Calculated properties

| crystal | system | method | remark | result |
|---|---|---|---|---|
| Pca2₁ HfO2 with 6.25% Gd on cation sites, compensated by vacancies on 1.56% of O sites | (111) film, in-plane biaxial strain +2%, a single quasi-random Hf30Gd2O63 configuration | r2SCAN+rVV10 | - | volume per cation 34.32 Å3; mean anion polar displacement (fluorite reference) 0.251 Å; mean of the two in-plane normal stresses (positive in tension) 6.5 GPa |
| Pca2_1 Hf0.5Zr0.5O2:(Y,Sc) with 3.12% Y and 3.12% Sc on the cation sublattice and 1.56% charge-compensating V_O on the O sublattice | zero stress, single Hf15Zr15YScO63 SQS, lowest-energy unconstrained switching path found, 32 f.u. reversed | r2SCAN+rVV10 | - | average volume per cation in the transition-state structure 33.63 Å3; calculated band gap Eg (at the transition state) 4.2 eV |
| orthorhombic Pca2₁ HfO2 | (111) film, +2% biaxial strain, homogeneous switching via the tetragonal phase | r2SCAN+rVV10 | the tetragonal structure is no minimum here, so the path may pass by others | average volume per cation in the transition-state structure 33.61 Å3; calculated band gap Eg (at the transition state) 5.2 eV |
| Hf0.5Zr0.5O2 in the polar orthorhombic Pca2_1 structure with W replacing 12.5% of the cations and 6.25% of the cation sites left empty for charge compensation | zero stress, single Zr14Hf12W4O64 SQS, homogeneous polarization switching via the tetragonal phase | r2SCAN+rVV10 | the polar phase is strongly distorted; the tetragonal structure is distorted | average volume per cation in the transition-state structure 33.53 Å3; calculated band gap Eg (at the transition state) 2.8 eV |
| zinc-blende Al0.75Sc0.25N co-doped with 4.17% Be on the cation sublattice and 4.17% O on the anion sublattice | zero pressure, one Al34Sc12Be2N46O2 SQS | r2SCAN+rVV10 | - | volume per cation 22.44 Å3 |
| tetragonal P42/nmc phase of HfO2 with Gd (6.25% of cation sites) and Ce (3.12% of cation sites), charge-balanced by vacancies on 1.56% of the O sublattice | zero pressure, one Hf29Gd2CeO63 SQS | r2SCAN+rVV10 | - | volume per cation 33.58 Å3 |
| tetragonal (P42/nmc) HfO2 with Gd on 3.12% of the cation sites and F on 1.56% of the anion sites | stress-free, one quasi-random Hf31GdO63F cell | r2SCAN+rVV10 | - | volume per cation 33.23 Å3 |
| tetragonal (P42/nmc) Hf0.5Zr0.5O2 with Ti on 6.25% of the cation sites | clamped to the polar phase's (111) plane at -2% biaxial strain, in its own lowest orientation, one quasi-random Hf15Zr15Ti2O64 cell | r2SCAN+rVV10 | the tetragonal cell is distorted, and is tetragonal only on average | volume per cation 33.74 Å3; mean of the two in-plane normal stresses (positive in tension) -0.4 GPa |